We ran r2SCAN with half a core hole on an O atom (neighbours Ga at 1.85 Å (which has 4 O), Zn at 1.90 Å (4 O), Zn at 2.07 Å (5 O)) in amorphous InGaZnO4 (cooled at 3 K/ps) (defect-free, quenched sample 5, 1 eV broadening, energy scale calibrated to ZnO's measured peak) (remark: not checked against measurements; a learned potential made the glass) and found that its σ$_{peak}$ (O K-edge absorption, 1st of 3 peaks) is 1.64 Mb, its O K-edge XANES peak height (absolute cross section, 2nd of 3 peaks) is 0.69 Mb and its maximum cross-section of the 3rd of 3 peaks in the O K-edge absorption spectrum is 0.52 Mb. When an O atom (neighbours In at 2.11 Å (which has 4 O), In at 2.15 Å (6 O), In at 2.18 Å (5 O), In at 2.38 Å (6 O)) in amorphous ternary oxide containing indium and zinc in a mole ratio of 5 to 1 (quenched, defect-free, sample ID 1, 1 eV broadening applied, energy calibrant: measured ZnO peak) is calculated with r2SCAN with a full core hole (remark: not checked against measurements; a learned potential made the glass), the σ$_{peak}$ (O K-edge absorption, 1st of 2 peaks) is 1.15 Mb and the O K-edge XANES peak height (absolute cross section, 2nd of 2 peaks) is 0.86 Mb. We ran LAK with a full core hole on r2SCAN geometries on an O atom (neighbours Zn at 1.88 Å (which has 4 O), Zn at 1.90 Å (4 O), Zn at 1.90 Å (4 O)) in amorphous ternary oxide containing gallium and zinc in a mole ratio of 1 to 5 (quenched, defect-free, sample ID 5, 1 eV broadening applied, energy calibrant: measured ZnO peak) (remark: not checked against measurements; a learned potential made the glass) and found that its σ$_{peak}$ (O K-edge absorption, 1st of 3 peaks) is 0.80 Mb, its O K-edge XANES peak height (absolute cross section, 2nd of 3 peaks) is 0.80 Mb and its maximum cross-section of the 3rd of 3 peaks in the O K-edge absorption spectrum is 0.46 Mb. When an O atom (neighbours In at 2.05 Å (which has 4 O), In at 2.20 Å (6 O), In at 2.45 Å (6 O), In at 2.49 Å (6 O); 2.19 Å from the defect) at an O vacancy (charge +2; the missing O was bonded to 2 In and 2 Zn; nearest metals In at 2.2 Å, Zn at 2.2 Å, In at 2.3 Å, Zn at 2.8 Å and Zn at 3.4 Å) in amorphous ternary oxide containing indium and zinc in a mole ratio of 1 to 2 (1 eV line broadening, absolute energy scale set by the measured peak of ZnO) is calculated with LAK with a full core hole on r2SCAN geometries (remark: not checked against measurements; a learned potential made the glass), the σ$_{peak}$ (O K-edge absorption, 1st of 2 peaks) is 1.05 Mb and the O K-edge XANES peak height (absolute cross section, 2nd of 2 peaks) is 0.68 Mb. When an O atom (neighbours Zn at 1.97 Å (which has 4 O), Zn at 2.03 Å (5 O), In at 2.21 Å (6 O), In at 2.22 Å (6 O); 3.74 Å from the defect) at an O vacancy (charge +2; the missing O was bonded to 3 In; nearest metals In at 2.1 Å, In at 2.3 Å, In at 2.9 Å, Zn at 2.9 Å and Zn at 3.1 Å) in amorphous ternary oxide containing indium and zinc in a mole ratio of 1 to 5 (1 eV line broadening, absolute energy scale set by the measured peak of ZnO) is calculated with r2SCAN with a full core hole (remark: not checked against measurements; a learned potential made the glass; includes a lasting rearrangement of the glass), the σ$_{peak}$ (O K-edge absorption, 1st of 3 peaks) is 1.00 Mb, the O K-edge XANES peak height (absolute cross section, 2nd of 3 peaks) is 1.00 Mb and the maximum cross-section of the 3rd of 3 peaks in the O K-edge absorption spectrum is 0.84 Mb. We ran r2SCAN with half a core hole on an O atom (neighbours Ga at 1.86 Å (which has 4 O), Ga at 1.91 Å (5 O), In at 2.14 Å (6 O); 3.73 Å from the defect) at an O vacancy (charge +2; the missing O was bonded to 1 In and 2 Ga; nearest metals Ga at 2.5 Å, In at 2.7 Å, In at 3.4 Å, Ga at 3.6 Å and Ga at 3.7 Å) in amorphous ternary oxide containing indium and gallium in a mole ratio of 1 to 5 (1 eV line broadening, absolute energy scale set by the measured peak of ZnO) (remark: not checked against measurements; a learned potential made the glass; includes a lasting rearrangement of the glass) and found that its σ$_{peak}$ (O K-edge absorption, 1st of 3 peaks) is 0.86 Mb, its O K-edge XANES peak height (absolute cross section, 2nd of 3 peaks) is 0.92 Mb and its maximum cross-section of the 3rd of 3 peaks in the O K-edge absorption spectrum is 1.12 Mb. When an O atom (neighbours Ga at 1.81 Å (which has 4 O), In at 2.09 Å (5 O), In at 2.13 Å (6 O)) in amorphous In-Ga oxide (In:Ga = 3:1) (defect-free, quenched sample 5, 1 eV broadening, energy scale calibrated to ZnO's measured peak) is calculated with r2SCAN with a full core hole (remark: not checked against measurements; a learned potential made the glass), the σ$_{peak}$ (O K-edge absorption, 1st of 3 peaks) is 0.90 Mb, the O K-edge XANES peak height (absolute cross section, 2nd of 3 peaks) is 1.08 Mb and the maximum cross-section of the 3rd of 3 peaks in the O K-edge absorption spectrum is 0.58 Mb. We ran r2SCAN with half a core hole on an O atom (neighbours Ga at 1.87 Å (which has 4 O), Zn at 1.97 Å (4 O), Zn at 2.00 Å (4 O), Zn at 2.17 Å (4 O)) in amorphous ternary oxide containing gallium and zinc in a mole ratio of 1 to 2 (quenched, defect-free, sample ID 1, 1 eV broadening applied, energy calibrant: measured ZnO peak) (remark: not checked against measurements; a learned potential made the glass) and found that its σ$_{peak}$ (O K-edge absorption, 1st of 3 peaks) is 1.31 Mb, its O K-edge XANES peak height (absolute cross section, 2nd of 3 peaks) is 0.89 Mb and its maximum cross-section of the 3rd of 3 peaks in the O K-edge absorption spectrum is 0.65 Mb. When an O atom (neighbours Ga at 1.89 Å (which has 3 O), In at 2.14 Å (5 O), In at 2.29 Å (5 O), In at 2.29 Å (6 O); 2.27 Å from the defect) at an O vacancy (charge 0; the missing O was bonded to 2 In and 1 Ga; nearest metals Ga at 1.5 Å, In at 1.6 Å, In at 2.3 Å, In at 3.2 Å and In at 3.5 Å) in a-InGaZnO (In:Ga:Zn = 10:1:1) (1 eV line broadening, absolute energy scale set by the measured peak of ZnO) is calculated with LAK with a full core hole on r2SCAN geometries (remark: not checked against measurements; a learned potential made the glass), the σ$_{peak}$ (O K-edge absorption, 1st of 3 peaks) is 0.98 Mb, the O K-edge XANES peak height (absolute cross section, 2nd of 3 peaks) is 0.53 Mb and the maximum cross-section of the 3rd of 3 peaks in the O K-edge absorption spectrum is 0.41 Mb. We ran LAK with a full core hole on r2SCAN geometries on an O atom (neighbours Ga at 1.92 Å (which has 5 O), Zn at 1.94 Å (4 O), In at 2.10 Å (6 O)) in a-InGaZnO (In:Ga:Zn = 2:1:3) (quenched, defect-free, sample ID 1, 1 eV broadening applied, energy calibrant: measured ZnO peak) (remark: not checked against measurements; a learned potential made the glass) and found that its σ$_{peak}$ (O K-edge absorption, 1st of 3 peaks) is 1.13 Mb, its O K-edge XANES peak height (absolute cross section, 2nd of 3 peaks) is 0.67 Mb and its maximum cross-section of the 3rd of 3 peaks in the O K-edge absorption spectrum is 0.48 Mb. We ran r2SCAN with a full core hole on an O atom (of a hydroxyl; neighbours Ga at 1.87 Å (which has 4 O), In at 2.24 Å (6 O), Zn at 2.49 Å (4 O); H at 0.973 Å; 0.97 Å from the defect) at interstitial H (charge +1; as a hydroxyl; nearest metals Ga at 2.3 Å, Ga at 2.6 Å, In at 2.7 Å, Zn at 3.0 Å and Ga at 3.2 Å) in a-InGaZnO (In:Ga:Zn = 1:4:1) (1 eV line broadening, absolute energy scale set by the measured peak of ZnO) (remark: not checked against measurements; a learned potential made the glass) and found that its σ$_{peak}$ (O K-edge absorption, 1st of 2 peaks) is 1.56 Mb and its O K-edge XANES peak height (absolute cross section, 2nd of 2 peaks) is 0.99 Mb. We ran LAK with a full core hole on r2SCAN geometries on an O atom (of a hydroxyl; neighbours Zn at 1.94 Å (which has 4 O), Zn at 2.14 Å (5 O), Zn at 2.16 Å (4 O); H at 0.967 Å; 0.97 Å from the defect) at interstitial H (charge +1; as a hydroxyl; nearest metals Zn at 2.5 Å, Zn at 2.6 Å, Zn at 2.6 Å, Zn at 2.9 Å and Zn at 3.0 Å) in a-InGaZnO (In:Ga:Zn = 1:1:2) (1 eV line broadening, absolute energy scale set by the measured peak of ZnO) (remark: not checked against measurements; a learned potential made the glass; includes a lasting rearrangement of the glass) and found that its σ$_{peak}$ (O K-edge absorption, 1st of 4 peaks) is 1.54 Mb, its O K-edge XANES peak height (absolute cross section, 2nd of 4 peaks) is 1.09 Mb, its maximum cross-section of the 3rd of 4 peaks in the O K-edge absorption spectrum is 0.56 Mb and its photoabsorption cross-section σ at O K-edge peak 4 of 4 is 0.52 Mb. We ran r2SCAN with half a core hole on an O atom (neighbours Ga at 1.83 Å (which has 4 O), Zn at 1.90 Å (4 O), In at 2.13 Å (5 O)) in amorphous In-Ga-Zn oxide (In:Ga:Zn = 1:2:1) (defect-free, quenched sample 6, 1 eV broadening, energy scale calibrated to ZnO's measured peak) (remark: not checked against measurements; a learned potential made the glass) and found that its absorption cross-section at the only O K-edge peak is 1.82 Mb. When an O atom (of a hydroxyl; neighbours Zn at 2.01 Å (which has 4 O), Zn at 2.08 Å (4 O), Zn at 2.14 Å (5 O); H at 0.974 Å; 0.97 Å from the defect) at interstitial H (charge +1; as a hydroxyl; nearest metals Zn at 2.5 Å, Zn at 2.5 Å, Zn at 2.5 Å, Zn at 2.6 Å and Zn at 2.8 Å) in a-InGaZnO (In:Ga:Zn = 5:1:6) (1 eV line broadening, absolute energy scale set by the measured peak of ZnO) is calculated with r2SCAN with half a core hole (remark: not checked against measurements; a learned potential made the glass; includes a lasting rearrangement of the glass), the absorption cross-section at the only O K-edge peak is 1.69 Mb. When an O atom (neighbours Ga at 1.79 Å (which has 4 O), Zn at 1.94 Å (5 O), Zn at 1.95 Å (4 O)) in amorphous Ga-Zn oxide (Ga:Zn = 1:1) (defect-free, quenched sample 2, 1 eV broadening, energy scale calibrated to ZnO's measured peak) is calculated with LAK with a full core hole on r2SCAN geometries (remark: not checked against measurements; a learned potential made the glass), the σ$_{peak}$ (O K-edge absorption, 1st of 3 peaks) is 1.12 Mb, the O K-edge XANES peak height (absolute cross section, 2nd of 3 peaks) is 0.84 Mb and the maximum cross-section of the 3rd of 3 peaks in the O K-edge absorption spectrum is 0.39 Mb. We ran r2SCAN with a full core hole on an O atom (neighbours Ga at 1.87 Å (which has 4 O), In at 2.08 Å (5 O), In at 2.11 Å (5 O)) in amorphous ternary oxide containing indium and gallium in a mole ratio of 1 to 2 (quenched, defect-free, sample ID 8, 1 eV broadening applied, energy calibrant: measured ZnO peak) (remark: not checked against measurements; a learned potential made the glass) and found that its σ$_{peak}$ (O K-edge absorption, 1st of 4 peaks) is 0.91 Mb, its O K-edge XANES peak height (absolute cross section, 2nd of 4 peaks) is 1.05 Mb, its maximum cross-section of the 3rd of 4 peaks in the O K-edge absorption spectrum is 0.82 Mb and its photoabsorption cross-section σ at O K-edge peak 4 of 4 is 0.35 Mb.